Calculated properties

Within PBEsol (partly with r2SCAN force constants) + T-matrix and Boltzmann transport, a Si-for-Be substitution in wurtzite beryllia (charge state 0, 1×10²⁰ defects per cm³) (remark: the same calculation in r2SCAN missed its lab check; rough, as a distortion around the defect is nearly unstable) is found to have a mean phonon-defect scattering rate from the force-constant change alone (3 THz) of 360 ns⁻¹, a mean phonon-defect scattering rate from the force-constant change alone (4 THz) of 48 ns⁻¹, a mean phonon-defect scattering rate from the force-constant change alone (6 THz) of 220 ns⁻¹, a mean phonon-defect scattering rate from the force-constant change alone (8 THz) of 140 ns⁻¹, a mean phonon-defect scattering rate from the force-constant change alone (12 THz) of 140 ns⁻¹ and a mean phonon-defect scattering rate from the force-constant change alone (16 THz) of 150 ns⁻¹. An O atom (bonded to 2 In and 1 Zn at 1.97 to 2.14 Å) in amorphous InGaZnO4 cooled from the melt at 3 K/ps (non-defective cell, melt-quench realization 7) was studied in r2SCAN with semicore states (remark: such values missed their lab check; a learned potential made the glass; the sign means little, as η is near 1), where its quadrupole coupling C_Q of ¹⁷O equals 3.76 MHz. AlBr adsorbed on Mo(110) was studied in r2SCAN+rVV10//rev-vdW-DF2 (remark: the same calculation in rev-vdW-DF2 missed its lab check on binding energies; some starts fell apart, so it may be short-lived), where its harmonic free energy of adsorption at 10 Pa (200 °C) equals -2.03 eV, its harmonic free energy of adsorption at 10 Pa (300 °C) equals -1.79 eV and its harmonic free energy of adsorption at 10 Pa (400 °C) equals -1.55 eV. Within B3LYP-D4/C-PCM with no outer waters, [Sn(C2H4O2)(OH)(H2O)2]⁺ in aqueous solution (distorted seesaw, singlet, ligand bound by 1 carboxyl O, protonated at carboxyl O; ligand, in any protonation state: acetate) is found to have a O-H bond length of the most positive H of 0.973 Å, a zero-point energy of 320.3 kJ/mol and a coordination number of Sn of 4. the gas-phase reaction P(NMe2)3 + NH3 → P(NH2)(NMe2)2 + HNMe2 was studied in CCSD(T)//PBE0-D3(BJ) (remark: not checked against measurements), where its reaction enthalpy at 298 K equals 13.3 kJ/mol. The band of the Si-O stretch of OH bonded to Si (mixed with the bend of OH bonded to Si; motion of the slab's own bonds; 4 modes per cell) at the reacting site before the step O-H* + InMe3 → O-InMe2* + CH4 on hydroxylated α-cristobalite SiO2(101) (single silanols, 4.9 OH/nm²) (1.6 nm² supercell) was studied in DFT-PBEsol (remark: not checked against measurements), where its infrared intensity (per cell, field normal to the surface) equals 300 km/mol. Within r2SCAN+rVV10, an inhibitor layer of phenol (bound by phenol → C6H5O* + ½ H2) on bare W(110) (1.48 nm² cell, 0.7 molecules per nm²) is found to have a fraction of the surface covered by the molecules' van der Waals spheres of 0.25, a diameter of the widest opening of 8.3 Å and a mean height of the molecules' top atoms above the surface of 2.8 Å. gaseous PF4 (name: phosphorus tetrafluoride) was studied in ωB97M-V without VV10//ωB97X-D3(BJ), where its dipole moment equals 0.55 D. The reaction Ga (adatom) + Al (top layer) → Ga (top layer) + Al (adatom) (an adatom's exchange into the top layer) on clean AlN(10-10) (1.23 nm² cell) was studied in rev-vdW-DF2//r2SCAN+rVV10 (remark: not checked against measurements), where its reaction energy equals 1.75 eV and its reaction energy (to the product, at the best site found) equals 1.53 eV. the fourth transition state in the aqueous cleavage of the Ge-O bond of Ge(OH)3-OGe(OH)3 (a cluster model of GeO2) by H2SO4 (3 further explicit waters, etchant at 1 mol/L, its parts already together, associative path; at this point: Ge-O breaks) was studied in B3LYP-D4/C-PCM, where its Ge-O distance (bond to the leaving group) equals 2.449 Å and its magnitude of the imaginary frequency equals 68 cm-1. Within DFT-r2SCAN, an Ir interstitial in gallium(III) nitride (defect charge of +1) is found to have a Bader charge of N (one atom 1.8 Å from the defect's centre) of -1.16 e, a Bader charge of N (mean over 2 atoms 2.2 Å from the defect's centre) of -1.55 e, a Bader charge of Ga (mean over 2 atoms 2.3 Å from the defect's centre) of 1.43 e, a Bader charge of Ga (one atom 2.6 Å from the defect's centre) of 1.62 e, a Bader charge of Ga (one atom 2.7 Å from the defect's centre) of 1.61 e and a Bader charge of Ga (mean over 2 atoms 2.8 Å from the defect's centre) of 1.62 e. the reaction iPr-amd* → CH3CH(CH3)NC(CH2)NCH(CH3)CH3* + H* on Si-terminated CoSi2(111) (iPr-amd: N,N'-diisopropylacetamidinate) was studied in harmonic transition-state theory on rev-vdW-DF2 (remark: this method missed its lab check on barriers), where its log10 of the forward rate constant in s⁻¹ (200 °C) equals 6.8, its log10 of the forward rate constant in s⁻¹ (300 °C) equals 7.9, its log10 of the forward rate constant in s⁻¹ (400 °C) equals 8.7 and its log10 of the backward rate constant in s⁻¹ (300 °C, per site at unit coverages) equals 8.5. O interstitial in 1:1:4 (In:Ga:Zn) amorphous In-Ga-Zn oxide (at a site where it rests at charge 0 as a peroxide ion, with O bonded to Ga at 1.87 Å, Zn at 2.01 Å, and O bonded to In at 2.10 Å, Ga at 2.16 Å) was studied in DFT-r2SCAN (remark: a learned potential made the glass; not checked against measurements, and a related check on crystals missed; one site in one model; includes a lasting rearrangement of the glass; the holes would rather be in the valence band), where its transition level above valence band (0/-2) equals -0.16 eV. Ge on Si's site next to interstitial Fe in diamond cubic Si (Fd-3m) (charge +1, spin 3/2, about Cs symmetry, nucleus: Si with 4 Si at 2.36 to 2.43 Å and 1 Fe at 2.68 Å, 2.68 Å from the atom with the most spin) was studied in r2SCAN on HSE06 geometries, where its net spin on the atom (in its Voronoi cell) equals 0.021 electrons. Within binary-encounter-Bethe (BEB) theory on Hartree-Fock orbitals with an ωB97M-V threshold, gaseous Ge(SH)3 (name: tris(sulfanyl)germanium) (remark: not checked against measurements) is found to have a total electron-impact ionization cross section at 10 eV of 0.312 Å², a total electron-impact ionization cross section at 12 eV of 1.19 Å², a total electron-impact ionization cross section at 15 eV of 3.47 Å², a total electron-impact ionization cross section at 20 eV of 7.31 Å², a total electron-impact ionization cross section at 30 eV of 11.9 Å² and a total electron-impact ionization cross section at 50 eV of 15.0 Å². gaseous Ir(thd)(CO)2 (name: dicarbonyl(2,2,6,6-tetramethyl-3,5-heptanedionato)iridium) was studied in binary-encounter-Bethe (BEB) theory on Hartree-Fock orbitals with an ωB97M-V threshold (remark: not checked against measurements; Hartree-Fock's electronic state may differ from DFT's), where its total electron-impact ionization cross section at 10 eV equals 0.413 Å², its total electron-impact ionization cross section at 12 eV equals 1.35 Å², its total electron-impact ionization cross section at 15 eV equals 3.90 Å², its total electron-impact ionization cross section at 20 eV equals 11.2 Å², its total electron-impact ionization cross section at 30 eV equals 23.6 Å² and its total electron-impact ionization cross section at 50 eV equals 35.0 Å². The reaction H* + H* → H2(g) (recombinative desorption) at neighbouring atoms of two dimers in one row (Si-H and Si-H) on otherwise clean silicon (001) surface with 2×1 periodicity and a single gallium atom immediately below the reaction site (surface cell area 2.36 nm²) was studied in transition-state theory on RPBE//r2SCAN+rVV10 (remark: r2SCAN+rVV10 missed its lab check on barriers; a bare dimer is flat rather than buckled in some state), where its log10 of the rate constant of crossing the barrier in s⁻¹ (400 °C) equals -0.2, its log10 of the rate constant of crossing the barrier in s⁻¹ (600 °C) equals 3.2, its log10 of the rate constant of crossing the barrier in s⁻¹ (800 °C) equals 5.3 and its log10 of the rate constant of crossing the barrier in s⁻¹ (1000 °C) equals 6.7. Within rev-vdW-DF2//PBE0-D3(BJ), the gas-phase reaction RhF6 → RhF4 + F2 (remark: not checked against measurements) is found to have a reaction enthalpy at 298 K of 295.4 kJ/mol. the formation of CH* and adsorbed atomic carbon from CHC* on ruthenium (0001) precovered with I at an areal density of 5.9 at./nm² (1.02 nm² surface supercell) was studied in harmonic transition-state theory on optB88-vdW//rev-vdW-DF2 (remark: the same calculation in rev-vdW-DF2 missed its lab check on clean surfaces' barriers), where its log10 of the forward rate constant in s⁻¹ (200 °C) equals 0.9, its log10 of the forward rate constant in s⁻¹ (300 °C) equals 3.0, its log10 of the forward rate constant in s⁻¹ (400 °C) equals 4.5 and its log10 of the backward rate constant in s⁻¹ (300 °C, per site at unit coverages) equals 0.6. Within r2SCAN+rVV10, a free-standing (011) film of 8 cation layers cut from polar orthorhombic (Pca21) HfO2 (polar axis c, with 1 × (O replaced by N on the positive face and H⁺ added on the negative face) per 37 Å² cell) (remark: not checked against measurements) is found to have a mean bond length in cation layer 1 (counted from the polarization's positive face) of 2.074 Å, a mean bond length in cation layer 2 (counted from the polarization's positive face) of 2.147 Å, a mean bond length in cation layer 3 (counted from the polarization's positive face) of 2.137 Å, a mean bond length in cation layer 4 (counted from the polarization's positive face) of 2.130 Å, a mean bond length in cation layer 5 (counted from the polarization's positive face) of 2.131 Å and a mean bond length in cation layer 6 (counted from the polarization's positive face) of 2.130 Å. An O atom (of a hydroxyl; neighbours In at 2.19 Å (which has 5 O), In at 2.25 Å (6 O), In at 2.42 Å (6 O); H at 0.979 Å; 0.98 Å from the defect) at an O vacancy holding two H (charge +2; as one H on metal and a hydroxyl; the missing O was bonded to 4 In; nearest metals In at 2.1 Å, In at 2.2 Å, In at 2.7 Å, In at 3.1 Å and In at 3.5 Å) in amorphous In-Zn-O with In:Zn = 2:1 was studied in HSE06 ΔSCF on r2SCAN geometries (remark: a learned potential made the glass; without the cell's charged background, about 0.2 eV higher per unit of positive charge), where its core-level O 1s binding-energy shift (relative to its element's mean in the defect-free film) equals 1.45 eV. Within rev-vdW-DF2, CH3CH(CH)O adsorbed on Si/Ti-terminated C54-TiSi2(131) (axes a < b < c) is found to have a shortest bond from adsorbate C to surface Si of 1.86 Å, a shortest bond from adsorbate C to surface Ti of 2.16 Å, a shortest bond from adsorbate H to surface Ti of 2.00 Å, a shortest bond from adsorbate O to surface Ti of 1.84 Å, a longest C-H bond length within the adsorbate of 1.13 Å and a longest C-C bond length within the adsorbate of 1.54 Å. Within a mean-field microkinetic model on RPBE//rev-vdW-DF2 (worse than guessing on published processes), thermal ALD of NiSi on Ni/Si-terminated NiSi(111) from NiCp2, then SiH3Cl (doses: 10 Pa for 2 s then 100 Pa for 10 s, with 5 s purges) (remark: this model missed its lab check; the model has no sink for the precursor's carbon, so any that stays limits growth; no growth of NiSi; that may be false, as this functional puts deposition too far uphill) is found to have a net Ni growth per cycle (100 °C) of 0.00 atoms/nm², a net Si growth per cycle (100 °C) of 0.00 atoms/nm², a net Ni growth per cycle (200 °C) of 0.00 atoms/nm², a net Si growth per cycle (200 °C) of 0.00 atoms/nm², a net Ni growth per cycle (300 °C) of 0.00 atoms/nm² and a net Si growth per cycle (300 °C) of 0.00 atoms/nm². Within DFT-r2SCAN, an excess Al atom in non-crystalline MgSiO3 (charge q = 0, average of all cells) (remark: a learned potential made the glass; charge or spin leaves the guest in some cells) is found to have a Bader charge of Al (at the start of migration) of 2.59 e, a net spin moment (at the start of migration) of 1 μB, a distance from Al to its nearest atom (at the start of migration) of 1.77 Å and a strain energy of the glass (at the start of migration) of 10.82 eV. Within transition-state theory on r2SCAN+rVV10, the reaction Si-N + H2 → Si-H + H-N of one molecule with one Si-N bond in hydrogenated amorphous silicon carbonitride (SiCN:H) with 39% H (modelled as Si36N22C28H54) (at one 1.77 Å bond picked as typical, with the attacked Si bonded to 1 N and 3 C, and the leaving N to 3 Si at angles of 113° and 119° to the bond) (remark: not checked against measurements; the glass is a bond-switching model; the highest of 2 saddles; no tunnelling or back reaction) is found to have a log10 of the prefactor in s⁻¹ (including the zero-point term, 900 °C) of 8.9. Within HSE06 (partly with r2SCAN force constants) + T-matrix and Boltzmann transport, C on Ga's site in zinc-blende GaAs (F-43m) (neutral, 1 unpaired electron, 1e20 defects/cm³) (remark: the same calculation in r2SCAN missed its lab check; leaves out scattering by the defect's spin or reorientation; the change in the bonds probably reaches beyond the atoms calculated; from a small supercell, whose images affect the defect strongly) is found to have a lattice thermal conductivity at 300 K (with only the defect's mass change) of 38.2 W/(m K) and a lattice thermal conductivity at 300 K (with only the defect's force-constant change) of 30.4 W/(m K). Within scalar-relativistic r2SCAN, a free pair of neutral gallium and germanium atoms (lowest electronic state found, relative to the separated-atom limit) (remark: not checked against measurements) is found to have an interaction energy (2 Å apart) of -1.331 eV and an interaction energy (2.2 Å apart) of -2.285 eV. Within DFT-PBEsol, yttrium and niobium co-doped HfO2, monoclinic P21/c polymorph, 6.25% and 6.25% of cation sites respectively (in-plane cell vectors of the polar phase's (001) plane scaled by -2% biaxial strain, own orientation of lowest energy, one special quasi-random Hf28Y2Nb2O64 cell) (remark: not checked against measurements) is found to have a mean static permittivity (at fixed strain) of 18.2, a static permittivity normal to the film (at fixed strain, with its long axis along the film's normal and its twofold axis in the film's plane) of 15.4, a mean optical permittivity of 5.09, a lowest principal static permittivity (at fixed strain) of 15.1, a middle principal static permittivity (at fixed strain) of 19.3 and a highest principal static permittivity (at fixed strain) of 20.3. Within DFT-HSE06, a H-for-N substitution in yttrium aluminum nitride YAl3N4 (#8) (ordered alloy, 2a site coordinated by 2 Al and 2 Y at an average distance of 1.99 Å) (remark: the host's gap may be too narrow) is found to have a transition level above valence band (+2/+1) of 1.99 eV, a transition level below conduction band (+2/+1) of 1.75 eV, a transition level above valence band (+1/0) of 2.42 eV and a transition level below conduction band (+1/0) of 1.32 eV. [Ga(H2O)6]^3+ + C2H3N <=> [Ga(C2H3N)(H2O)5]^3+ + H2O (aqueous) (ligand, in any protonation state: acetonitrile) was studied in r2SCAN-D4/SMD//B3LYP-D4 with no outer waters (remark: the same calculation in ωB97M-V/SMD missed its lab check; the method's mean absolute error on like measurements is 8.8 log units), where its log10 of the binding constant at 25 °C equals -2.3. the gas-phase reaction ReCp(vtms)(CO)2 → ReCp(vtms)(CO) + CO (vtms: vinyltrimethylsilane) was studied in PBE0-D3(BJ) (remark: not checked against measurements), where its bond dissociation enthalpy at 298 K equals 232.6 kJ/mol and its reaction entropy at 298 K and 1 bar equals 140 J/(mol K). the reaction N2* → 2 N* on Al/Rh-terminated RhAl(110) was studied in RPBE//rev-vdW-DF2 (remark: a much lower path may exist), where its activation barrier from the adsorbed reactant equals 3.61 eV and its energy of the transition state relative to the gas-phase reactant equals 3.45 eV.